DFT results

DFT (PBEsol) run on CsKOsO4 [I-4] finished: elastic stiffness c33 = 20.00 GPa, elastic stiffness c44 = 2.54 GPa, ν_VRH = 0.383, polycrystalline longitudinal elastic wave velocity v_l = 2.293 km s⁻¹, transverse sound velocity v_t of the polycrystalline aggregate = 0.999 km s⁻¹, θ_D from elastic constants = 114.6 K
DFT (PBEsol) run on ordered Ga₀.₂Al₀.₈N [Immm], +1.5% uniaxial strain along [010] (remark: without LO-TO splitting) finished: maximum zone-center phonon frequency (no LO-TO splitting) = 775 1/cm
DFT-LDA run on In2Ga3AlAs6 [P3m1] (remark: doubtful: it includes the strain energy of another functional's geometry) finished: formation enthalpy = -0.26 eV atom⁻¹
DFT (PBEsol) run on Ti₂VSi₂ [P4/mbm], +1% uniaxial strain along [110], other dimensions held (remark: without LO-TO splitting) finished: maximum zone-center phonon frequency (no LO-TO splitting) = 481 1/cm